Computed values

formula	case	method	remark	E_form, charge state -1 [eV]
nitrogen incorporated in place of oxygen in the amorphous InGaZnO₄ network	at an O site originally bonded to Ga at 1.88 Å, Zn at 2.06 Å, Ga at 2.15 Å, In at 2.18 Å, Fermi level at the conduction band minimum, against ½N2 and ½O2	DD-PBE0	a learned potential made the glass; not checked against measurements, and a related check on crystals missed; one site in one model; may include the glass's own relaxation	3.19